Simulation summary

crystal; symmetry; system; theory; static permittivity, as AMSET was given it; polar phonon's effective energy [meV]
mercury sulfide (HgS); #15; temperature: 900, bands: hse06, carriers: electrons, doping: 19; phonons at Γ and the response to a field (r²SCAN+rVV10); 30.0; 14
stannite-type Cu2HgSiTe4; -; -; phonons at Γ and the response to a field (r²SCAN+rVV10); 16.8; 12
GaSnSbO6; #102; temperature: 300, bands: hse06, carriers: electrons, doping: 19; phonons at Γ and the response to a field (r²SCAN); 11.7; 69
rubidium indium arsenide (RbInAs4); #5; temperature: 600, bands: hse06, carriers: electrons, doping: 19; phonons at Γ and the response to a field (r²SCAN+rVV10); 11.0; 12
Te4S; #5; -; phonons at Γ and the response to a field (r²SCAN+rVV10); 28.2; 14
yttrium gold antimonide (Y3Au3Sb4); #220; temperature: 600, carriers: holes, doping: 19; phonons at Γ and the response to a field (r²SCAN+rVV10); 29.7; 15
Ag2AuGe2Si3P6; #8; -; phonons at Γ and the response to a field (r²SCAN); 19.9; 16
tetragonal TlInTe2; -; temperature: 600, bands: hse06, carriers: electrons, doping: 19; phonons at Γ and the response to a field (r²SCAN+rVV10); 30.1; 9